DFT results

At the EV93 level, a sheet of SnGeSe4 shows an electron affinity of 4.87 eV.